Q: What does r2SCAN+rVV10 give for a shorted metal-ferroelectric-metal structure of Pca2_1 Hf₀.₅Zr₀.₅O₂(001) with Mo(110) as top and bottom electrodes (8 cation planes thick, ordered alloy, bcc Mo strained to fit the film, single domain, polarization counted from cubic fluorite, with In in place of all the outermost cations and 1/2 O removed for each outermost cation at its top interface, polarized away from the top interface) (remark: the same calculation in HSE06 missed its lab check; an interface reacted)?
A: The electron Schottky barrier height with polarization pointing away from the interface is 3.32 eV, the Φ_n (P pointing toward the interface) is 1.41 eV, the E_F − E_V at the interface that the polarisation points away from is 1.16 eV and the E_F − E_V at the interface that the polarisation points towards is 3.08 eV.